RbBaHgBi [F-43m] was studied in HSE, where its calculated band gap equals 1.08 eV.
TaGe2 [P6222] was studied in OFR2, where its density of states within about 0.4 eV of the Fermi level equals 0.319 states/eV per atom.
The (010) surface plane of intermetallic PdAu₂Sn₄ [#12] (8.3 Å thick film) was studied in r²SCAN, where its mean distance to the nearest neighbour equals 2.693 Å, its distance between the film's outermost nuclei equals 6.276 Å and its shortest distance between two atoms equals 2.674 Å.
intermetallic Pt₄Pd₃ [#71] was studied in r²SCAN, where its lattice constant a equals 2.760 Å, its lattice constant b equals 3.938 Å and its lattice constant c equals 19.45 Å.
Within r²SCAN, Mg7PbS4Se2Te2 [I4mm] is found to have a hole mass (harmonic mean over directions) of 0.200 m_e and an energy of mixing from Pb4S2SeTe and Mg4S2SeTe in the P4mm structure of 53.43 meV/atom.
The (100) surface plane of potassium tin hydride KSnH [#40] (7.0 Å thick film) was studied in HSE, where its distance between the film's outermost nuclei equals 4.581 Å and its shortest distance between two atoms equals 1.792 Å.
HfZrNbVN4 [P1] was studied in GGA-PBEsol, where its volume equals 10.7 Å³/atom.
I substituting for Te in Ag2ZnGeTe4 [I-42m] (1 in 16) was studied in r²SCAN, where its lattice constant a equals 6.186 Å, its lattice constant c equals 12.98 Å, its mean distance from the doped site to its 4 nearest neighbours equals 2.933 Å and its change in volume per atom equals 1.356 %.
Within GGA-PBEsol, the (100) surface plane of triiron aluminide [#139] (8.0 Å thick film) is found to have a magnetic moment of 1.57 μB/atom.
Within GGA-PBEsol, chalcopyrite magnesium silicon arsenide is found to have an elastic constant C44 of 40.97 GPa, a Poisson's ratio (Hill average) of 0.311, a longitudinal speed of sound in a polycrystal of 5.239 km/s, a transverse speed of sound in a polycrystal of 2.742 km/s and an elastic Debye temperature of 319.4 K.
Within r2SCAN+SOC, a Ga atom occupying an Al lattice site in intermetallic Cu₇Al [#225] (1/4 substitution) is found to have a density of states within about 0.4 eV of the Fermi level of 0.277 states/eV per atom.
Within HSE, ScInGaCrO₆ [#146] is found to have a density of 5.771 g/cm³, a mean distance to the nearest neighbour of 1.990 Å, a lattice constant a of 5.180 Å, a lattice constant c of 14.02 Å, a mean distance from In to its 6 nearest neighbours of 2.197 Å and a mean distance from Ga to its 6 nearest neighbours of 2.011 Å.